Simulation summary

| crystal | case | functional | remark | ETS relative to the separated reactants [eV] | ETS − EIS, with the adsorbed state as initial state (IS) [eV] | reaction energy before product desorption, relative to the separated reactants [eV] | net reaction energy with reactants and products at infinite separation [eV] |
|---|---|---|---|---|---|---|---|
| a-SiO₂ slab with 4.1 surface OH per nm² | reaction O-H* + Ru(EtCp)2 → O-Ru(EtCp)* + EtCpH (Ru(EtCp)2 = bis(ethylcyclopentadienyl)ruthenium) at a full inhibitor layer of (diethylamino)trimethylsilane (bound by SiMe3(NEt2) + H* → SiC3H9* + C4H11N; 2.8 per nm²), less one molecule per cell,, 1.45 nm² surface unit cell | ωB97M-V//r2SCAN+rVV10 | not checked against measurements; one patch of a glass that a learned potential made; the slab has a lower form | 1.73 | 2.67 | 0.88 | 2.01 |